Computed values

Crystal & Space group & Method & Remark & Density of states within about 0.4 eV of the Fermi energy [states/eV per atom] & Spin polarization near the Fermi level [%] \\
\hline
cubic BeFeCo₂ & Fm3̄m & r2SCAN meta-GGA & doubtful & 0.560 & -39.86 \\